DFT results

Q: What does r2SCAN give for triclinic HgSbO3 in P-1?
A: The density is 8.13 g/cm³, the energy above competing phases is 113 meV/atom and the cohesive energy is 3.38 eV/atom.

Q: What does r2SCAN give for Ce2SnS5 in Pbam (remark: the magnetic order is undecided)?
A: The net moment is 0.23 μB per atom.

Task: estimate the G0W0 from r²SCAN, before the exciton result for tetragonal PbLu3V4O16 in I-4.
Answer: calculated band gap by G0W0, before the exciton 2.05 eV

Task: estimate the r2SCAN result for orthorhombic AcAlO3 in Pnma.
Answer: density 6.61 g/cm³, energy above competing phases 136 meV/atom and cohesive energy 6.59 eV/atom

Q: What does PBE give for tetragonal BaRhPb in P4/nmm?
A: The volume is 30.8 Å³ per atom.

Q: What does r2SCAN give for tetragonal TbTc2Si2 in I4/mmm?
A: The density is 7.99 g/cm³, the energy above competing phases is 49 meV/atom and the states at Fermi level is 0.87 per eV per atom.

Q: What does r2SCAN give for tetragonal AgCuZnBr4 in I-4?
A: The net moment is 0.00 μB per atom.

Task: estimate the r2SCAN result for tetragonal MnGaGe in P4/nmm.
Answer: largest atomic moment 3.42 μB, magnetisation 0.00 T, size of the spin polarisation at Fermi level 0.0 % and lead of parallel spins over the best other order -18 meV per magnetic atom
Measurements on it find an ordered moment of 1.66 μB (Cu2Sb type, for Mn, M(I) site) and a saturation magnetisation of 0.417 T (293 K).